Computed values

With MN15, we obtain for orthorhombic MgSiN2 (space group Pna21) (at 4 GPa) a photon energy at which the absorption coefficient reaches 10 μm⁻¹ of 8.484 eV, a spectral reflectance at 589 nm of 9.049 %, a n at 589 nm of 1.861, an extinction coefficient at 589 nm of 0.000, a n at 193 nm of 2.090 and an extinction coefficient at 193 nm of 0.000.

With DFT (PBEsol), we obtain for tetragonal BaSr$_{2}$AlO$_{4}$F (space group No. 140) (ε$_{biax}$ = -2.4% in the (110) plane) a cell volume per atom of 14 A^3/atom.

With DFT (PBEsol), we obtain for monoclinic MgZnW$_{2}$O$_{8}$ (space group No. 3) a directionally averaged hole effective mass (harmonic mean) of 2.269 m0, a Hill shear modulus of 62.49 GPa, a Hill-averaged Young's modulus of 164.9 GPa, a polycrystalline Poisson's ratio ν (Hill average) of 0.319 and a polycrystalline P-wave velocity of 5.646 km/s.

With evGW@r2SCAN, we obtain for monoclinic C$_{4}$H$_{9}$PO$_{4}$Se (space group No. 7) (pressure: 4 GPa) a theoretical band gap of 7.4 eV.

With r2SCAN meta-GGA, we obtain for UPb (space group Pm-3m) (remark: without LO-TO splitting) a maximum zone-center phonon frequency (no LO-TO splitting) of 102 cm^-1.

Calculations on orthorhombic Sr$_{2}$NiAuAl$_{4}$ (space group No. 38) (ε$_{biax}$ = -1% in the (001) plane) with MACE-MPA-0 (machine-learned potential) yield a total energy per atom referenced to zero strain of 2.181 meV per atom and an average in-plane stress (σ$_{xx}$ + σ$_{yy}$)/2 (tensile > 0) of -1.608 GPa.

Calculations on monoclinic In$_{2}$SnCl$_{4}$ (space group No. 12) with PET-OMat-S (machine-learned potential) (remark: without LO-TO splitting) yield a maximum zone-center phonon frequency (no LO-TO splitting) of 187 cm^-1.

With DFT (PBEsol), we obtain for AgZnSbO4 (space group I-4) (on the lattice of AgZnAsO4) an average DOS within approximately ±0.2 eV of the Fermi level of 0.223 states/eV per atom.